Simulation summary

1. CsCN7 [P2_12_12_1]: r2SCAN with spin–orbit coupling valence spin splitting 0.00 meV, conduction spin splitting 0.00 meV
2. BaFeGe2 [C2/m]: r²SCAN field gradient Vzz (Ba) -2.27 ×10²¹ V/m², field gradient's asymmetry (Ba) 0.99, quadrupole coupling size (Ba) 13.0 MHz, highest NQR line (Ba) 7.47 MHz, field gradient Vzz (Fe) 3.74 ×10²¹ V/m², field gradient's asymmetry (Fe) 0.73
3. LaAg(SO4)2 [P-3m1]: r²SCAN electron density of states mass 46 m_e, effective density of conduction states at 300 K 7.8e+21 per cm³, distance to the next conduction band 0.00 eV, hole mass 12 m_e, hole density of states mass 22 m_e, effective density of valence states at 300 K 2.5e+21 per cm³
4. Hg2V3Br8 [C2/m]: r2SCAN+U+rVV10 magnetic moment 0.5 μB/atom
5. La3GaO [C2/m]: r2SCAN+rVV10 formation energy -1.5 eV/atom
6. CaAsSe3 [P1]: r2SCAN+rVV10 electron effective mass 0.59 m_e
7. BaAgInSn2 [I-4m2]: r²SCAN electrons per atom (filled shells, In 5p) 2.2, band centre from the Fermi level (filled shells, In 5p) -3.84 eV, electrons per atom (filled shells, Sn 5s) 1.4, band centre from the Fermi level (filled shells, Sn 5s) -7.79 eV, electrons per atom (filled shells, Sn 5p) 3.2, band centre from the Fermi level (filled shells, Sn 5p) -2.80 eV
8. C6H2N6O2 [P2_1/c]: r2SCAN+rVV10 shifted to the HSE06 gap refractive index at 589 nm (at 32° from c) 1.74, refractive index at 589 nm (along b) 1.93, refractive index at 589 nm (at 42° from a) 2.12
9. TiAu3Zn [C2/m]: r²SCAN mean Bader charge (Ti) 1.35 e, mean Bader charge (Au) -0.65 e, mean Bader charge (Zn) 0.59 e
10. LaIrAl3 [I4mm]: r²SCAN permittivity at 633 nm (ε1) -5.0, permittivity at 633 nm (ε2) 16
11. HoRuGa3 [Pm-3m]: r²SCAN interband ε2 (3 eV) 14, interband ε2 (5 eV) 11
12. La2Pd3AgAs4 [P-4m2]: r²SCAN interband ε2 (3 eV) 12, interband ε2 (5 eV) 7.1
13. TiCu2P [I4_1/amd]: r²SCAN mean Bader basin volume (Ti) 10.2 Å³, mean Bader basin volume (Cu) 11.2 Å³, mean Bader basin volume (P) 18.3 Å³
14. Rb2MgSiS4 [Fddd]: r2SCAN+rVV10 hole mass (along b) 1.2 m_e, hole mass (along a) 1.3 m_e, hole mass (along c) 10 m_e
15. RbCaCdBr5 [C2/c]: r2SCAN+rVV10 mean Bader basin volume (Rb) 29.8 Å³, mean Bader basin volume (Ca) 13.8 Å³, mean Bader basin volume (Cd) 21.4 Å³, mean Bader basin volume (Br) 43.0 Å³
16. BaMgPdZn2 [Imm2]: r²SCAN quadrupole coupling size (Mg) 2.25 MHz, highest NQR line (Mg) 0.598 MHz, field gradient Vzz (Pd) -6.93 ×10²¹ V/m², field gradient's asymmetry (Pd) 0.82, quadrupole coupling size (Pd) 111 MHz, highest NQR line (Pd) 30.1 MHz
17. Sr11P10 [Immm]: r2SCAN+rVV10 computed band gap 0.5 eV
18. Na2BaHfF8 [P2/m]: r²SCAN hole mass (at 11° from c) 0.94 m_e, hole mass (at 11° from the normal to the bc plane) 14 m_e
19. ErS2 [P2_1/c]: r²SCAN volume 20 Å³/atom
20. C15 PrFe2 [Fd-3m]: r²SCAN plasma frequency 3.13 eV, rms Fermi velocity 2.71 ×10⁵ m/s, resistivity times mean free path 15.7 ×10⁻¹⁶ Ω m², spin polarisation of current -3 %
21. MgNiRuGa [Pmmm]: r²SCAN electrons per atom (filled shells, Ga 4p) 2.5, band centre from the Fermi level (filled shells, Ga 4p) -3.43 eV
22. BaCu2Ga3 [P6/mmm]: r²SCAN colour CIELAB (L*) 85, colour CIELAB (a*) -1, colour CIELAB (b*) 10, colour CIELAB (C*) 10
23. Rb2Na2BaSb2 [R-3m]: r2SCAN+rVV10 hole mass (in the ab plane) 1.0 m_e, hole mass (along c) 1.7 m_e
24. ZrCuP2 [P4/nmm]: r²SCAN volume 15 Å³/atom